First-principles data

When Li2SrNiCuN2 in I-4m2, #119 (double counting: fixed, bands: pbesol, kelvin: 600) is calculated with PBEsol+DMFT at 600 K with a fixed double counting, paramagnetic, the theoretical paramagnetic-phase band gap from dynamical mean-field theory is 0.0 eV, the DMFT mass renormalization is 1.93, the DMFT-calculated electronic heat capacity coefficient per f.u. is 9.5 mJ/(mol K²), the max. long-lived local moment mz (DMFT, PM phase) is 0.39 μ_B and the largest equal-time local moment ⟨m_z²⟩^(1/2) from dynamical mean-field theory (DMFT) is 1.09 μ_B. We ran PBEsol+DMFT at 600 K with U = 4 eV and a fixed double counting, paramagnetic on Ni9Sn in Cmmm, #65 (u: 4.0, double counting: fixed, bands: pbesol, kelvin: 600) and found that its theoretical paramagnetic-phase band gap from dynamical mean-field theory is 0.0 eV, its DMFT mass renormalization is 1.36, its DMFT-calculated electronic heat capacity coefficient per f.u. is 81.1 mJ/(mol K²), its max. long-lived local moment mz (DMFT, PM phase) is 0.27 μ_B and its largest equal-time local moment ⟨m_z²⟩^(1/2) from dynamical mean-field theory (DMFT) is 1.06 μ_B. When Ti6Fe24AlSi17 in Immm, #71 (double counting: fixed, bands: pbesol, kelvin: 600) is calculated with PBEsol+DMFT at 600 K with a fixed double counting, paramagnetic, the theoretical paramagnetic-phase band gap from dynamical mean-field theory is 0.0 eV, the DMFT mass renormalization is 1.20, the DMFT-calculated electronic heat capacity coefficient per f.u. is 9.6 mJ/(mol K²), the max. long-lived local moment mz (DMFT, PM phase) is 0.07 μ_B and the largest equal-time local moment ⟨m_z²⟩^(1/2) from dynamical mean-field theory (DMFT) is 1.58 μ_B. We ran PBEsol+DMFT at 600 K with a fixed double counting, paramagnetic on ThTcSi in P4/nmm, #129 and found that its theoretical paramagnetic-phase band gap from dynamical mean-field theory is 0.0 eV, its DMFT mass renormalization is 1.10, its DMFT-calculated electronic heat capacity coefficient per f.u. is 7.0 mJ/(mol K²), its largest equal-time local moment ⟨m_z²⟩^(1/2) from dynamical mean-field theory (DMFT) is 1.67 μ_B and its max. long-lived local moment mz (DMFT, PM phase) is 0.10 μ_B.